We ran HSE06 on Y2In4O9 (P63cm) and found that its calculated least direct gap is 3.05 eV.
We ran B3LYP on B₃Ge₂Li₇O₁₂ (#81) and found that its calculated least direct gap is 6.70 eV, its calculated band gap with spin-orbit coupling is 6.42 eV and its density is 3.28 g/cm³.
We ran r2SCAN+rVV10 on ordered RbCd₀.₅Zn₀.₅HTe (#26) and found that its calculated least direct gap is 2.25 eV.
We ran HSE06 on AsCu₃S₃Se (#8) and found that its calculated least direct gap is 0.59 eV and its calculated band gap with spin-orbit coupling is 0.39 eV.
When SrY4Si3O13 (P-6) is calculated with HSE06, the calculated least direct gap is 6.18 eV and the calculated band gap with spin-orbit coupling is 6.18 eV.
We ran HSE06 on the magnesium nickel oxide Mg₂Ni₃O₆ (#12) and found that its calculated least direct gap is 2.33 eV.
We ran HSE06 on Cu2BeZrTe4 (P-42m) and found that its calculated least direct gap is 2.32 eV, its calculated band gap with spin-orbit coupling is 1.85 eV, its density is 5.60 g/cm³ and its energy above competing phases is 72 meV/atom.
When K2PdSe2 (Immm) is calculated with HSE06, the calculated least direct gap is 2.37 eV and the calculated band gap with spin-orbit coupling is 1.62 eV.
We ran HSE06+D3 on BaF₄Mo₂O₅ (#4) and found that its calculated least direct gap is 4.11 eV, its calculated band gap with spin-orbit coupling is 3.76 eV, its density is 4.56 g/cm³ and its energy above competing phases is 38 meV/atom.
When Al₃HNa₄O₁₄Si₃ (#9) is calculated with HSE06, the calculated least direct gap is 4.98 eV.
We ran HSE06 on diamond-cubic Ge (Fd-3m) and found that its calculated least direct gap is 0.87 eV.
We ran r2SCAN on half-Heusler AuScSn and found that its calculated least direct gap is 1.44 eV.